Simulation summary

crystal, space group, system, functional, remark, result, measured
wurtzite-derived Mg2SbN3, -, -, r2SCAN, -, formation enthalpy -0.53 eV per atom, -
cubic Ni6 Sn1 Zn1, Fm-3m, -, "r2SCAN, for the best-conducting or the mean polarisation", above a zero of ε1 at 0.45 eV that is too damped to count, lowest plasmon energy for the most conductive or the average polarisation 16.46 eV, -
LaB2C2, P4/mbm, (101) surface, PBEsol, -, γ_surf 1.79 J m-2, -
rhombohedral As1 Ga1 S1 Zn1, R3m, -, r2SCAN+rVV10, -, "a-axis lattice thermal conductivity at 300 K (r2SCAN, phonon BTE) 22.78 W/(m K); lattice contribution to the thermal conductivity along b at 300 K (Boltzmann transport, r2SCAN meta-GGA) 22.78 W/(m K); lattice thermal conductivity along the c axis at 300 K (BTE, r2SCAN) 21.67 W/(m K); phonon mean-free-path at a normalised accumulated thermal conductivity of 0.5 at 300 K (Peierls–Boltzmann equation, r²SCAN) 211.0 nm; isotope-pure κ_ph at T = 300 K, averaged over directions (BTE, r2SCAN) 23.06 W/(m K); four-phonon contribution to the total scattering rate of heat-carrying phonons at 300 K (BTE, r2SCAN) 10.4 %", -
monoclinic As2 Ba1 In2, P2/m, "temperature: 600, carriers: electrons, doping: 19", r2SCAN, -, bandgap calculated with spin–orbit coupling (SOC) 0.43 eV, -
monoclinic B2 Cu2 S1 Se3, C2, -, r2SCAN+rVV10, -, volumetric mass density 5.43 g/cc; energy relative to competing phases 33 meV/atom; cohesive energy 4.24 eV per atom, -
monoclinic ScP3O9 (scandium metaphosphate), Cc, -, "r2SCAN with independent particles and HSE06's gap, where absorption reaches 1 per μm", -, threshold energy hν for an absorption coefficient of 1 per micron 7.44 eV, -
PbSe2, I4/mcm, -, "Meep, on r2SCAN+rVV10", -, dense L/S contrast of the mask 93.0 %; best focus (BF) difference between two pitches on the photomask 11.5 nm, -
orthorhombic Hf1 N1 Ti1, Cmmm, -, r2SCAN with the coupling to phonons, -, r2SCAN Sommerfeld coefficient 4.13 mJ/(mol K²), -
rhombohedral Ba1 Ge3 O8 Zn1, R-3m, temperature: 300, "Boltzmann equation in PET-OMat, on a structure that the potential relaxed and DFT didn't", -, "Tr(κ_L)/3 at 300 K (BTE, ML interatomic potential) 3.51 W/(m K); κ_ph at 300 K along the most thermally conductive direction, from the BTE using a machine learning potential (MLP) 4.11 W/(m K); smallest eigenvalue of κ_lat (ML potential, phonon BTE, T = 300 K) 2.32 W/(m K); ratio of largest to smallest principal lattice thermal conductivity at 300 K from the phonon Boltzmann equation with a machine-learnt potential 1.78; average lattice thermal conductivity without isotope scattering at 300 K from the Boltzmann transport equation with a machine-learned interatomic potential 3.57 W/(m K); average phonon linewidth-to-frequency ratio at 300 K from the Boltzmann transport equation with a machine-learned interatomic potential 3.13 %", -
GdAuTe2, P-421m, (001) surface, r2SCAN, -, γ_surf 0.28 J m-2, -
perovskite PbRuO3, Pnma, (011) surface, r2SCAN, -, E_vac − E_F 4.13 eV, -
scheelite-type calcium selenate, -, -, r2SCAN+rVV10, -, calculated smallest direct gap 4.44 eV, -
MgBe2As2, P-3m1, -, r2SCAN+rVV10, -, shear modulus of elasticity 54 GPa; Young's modulus E 132 GPa, -
tetragonal Be2 Ir2 Mg1, P4/mbm, -, r2SCAN, -, volumetric mass density 12.07 g/cc; energy relative to competing phases -55 meV/atom; cohesive energy 5.29 eV per atom; DOS(E_F) 0.19 per eV per atom, -
orthorhombic Rh4 Sc5 Si6, Immm, -, r2SCAN+rVV10, -, middle principal plasma frequency normalised by the highest 0.61; solar-weighted absorptance of a planar surface 50 %; visible light transmission (VLT) at 10 nm film thickness 27 %; localized surface plasmon resonance quality factor −ε_1/ε_2 at 633 nm 0.00; reflectance R at λ = 633 nm 42 %; difference in reflectivity between polarization directions at a wavelength of 633 nm 4 points, -
rhombohedral Fe6 Ga1, R-3m, -, r2SCAN+rVV10, -, magnetic moment 2.16 μB per atom, -
BaTi2O5, C2, -, Boltzmann equation in r2SCAN, -, "r2SCAN BTE coherent share of κ_lat at 300 K 25.79 %; maximum-to-minimum directional phonon thermal conductivity ratio at 300 K from the r²SCAN functional 1.33; lowest directional κ_L at 300 K (r2SCAN) 2.32 W/(m K); r2SCAN average phonon linewidth-to-frequency ratio at 300 K 3.7 %; κ_l,avg (300 K, phonon BTE, r2SCAN) 2.73 W/(m K)", thermal conductivity 0.0302 W/(cm K) (328.3 K)
monoclinic In3 S6 Y1(10-1) surface, P2_1/m, -, r2SCAN+rVV10, -, γ_surf 0.37 J m-2, -
tetragonal Hf8 N5, P-4m2, -, r2SCAN, -, magnetic moment 0.00 μB per atom, -
rhombohedral Bi1 Se1 Y2, R-3m, -, r2SCAN+rVV10, -, atomic volume 27.2 Å³ per atom, -
monoclinic Pb1 Sc2 Te4, P2/m, -, r2SCAN, -, r2SCAN-calculated ε_inf 11.32, -
hexagonal Co2 In4 Sc3, P-6, -, r2SCAN, -, volumetric mass density 6.86 g/cc; energy relative to competing phases 14 meV/atom; cohesive energy 3.86 eV per atom; DOS(E_F) 0.42 per eV per atom, -
L-Mg2NF, -, -, r2SCAN+rVV10, -, magnetic moment 0.00 μB per atom, -
orthorhombic Hg2 Mg1 S1 Se2, Cmc2_1, -, DD-r2SCANH with spin-orbit coupling, -, E_g^dir − E_g (DD-r2SCANH) 0.00 eV, -
rhombohedral Bi1 Sb1 Se2 Te1, R3m, -, r2SCAN, -, volumetric mass density 6.57 g/cc; energy relative to competing phases 1 meV/atom; cohesive energy 2.74 eV per atom, -
tetragonal O1 Sb2 Se2, P4/nmm, -, rev-vdW-DF2, -, magnetic moment 0.00 μB per atom, -
rhombohedral H2 Hf1 S1, R3m, -, Boltzmann equation in r2SCAN+rVV10, -, "r2SCAN BTE coherent share of κ_lat at 300 K 0.45 %; lattice thermal conductivity anisotropy ratio κ_max/κ_min at 300 K (BTE, r2SCAN) 1.03; lattice thermal conductivity along the least conductive direction at 300 K (BTE, r2SCAN) 34.32 W/(m K); mean ratio of phonon line width to phonon frequency at 300 K (DFT-BTE, r2SCAN) 0.98 %; κ_l,avg (300 K, phonon BTE, r2SCAN) 35.07 W/(m K)", -
SiSeS, P21/c, -, "r2SCAN+rVV10, quasi-harmonic to first order", -, average linear CTE at 300 K (r2SCAN) 17.0 ppm/K; r²SCAN mean coefficient of linear thermal expansion (CLTE) between 300 and 1000 K 17.5 ppm/K; average Grüneisen parameter at 300 K (r2SCAN) 0.57; thermal pressure coefficient αK_T at 300 K calculated with r²SCAN 0.82 MPa/K, -
CuAu-I ordered In0.5Ga0.5As, -, -, HSE06, -, atomic volume 25.6 Å³ per atom, -
RaPtS2, Cmcm, -, "a photodiode's simulation (drift-diffusion, with HSE06's gap and AMSET on r2SCAN+U's bands)", -, PD bandwidth 3.55 GHz; bandwidth-efficiency product (BEP) 3.15 GHz; saturation photocurrent per unit area 1565.5 A/cm², -
YPd4, Imma, -, r2SCAN, -, ρ_ph(300 K) along the best-conducting direction (r2SCAN) 10.54 μΩ-cm, -